Computed values

Formula	Space group	Method	Elastic shear modulus [GPa]	Modulus of elasticity [GPa]	experiment
NaIn5Te8	I-4m2	r²SCAN+rVV10	9	24	-
Zn2Ni11O13	Immm	r²SCAN+U	102	263	-
MnFeNi2B4	Pmm2	r²SCAN	155	386	-
zinc-blende carborundum	-	r²SCAN	203	470	shear modulus = 168 GPa (β, ZnS type), Young's modulus = 410 GPa (β, whisker)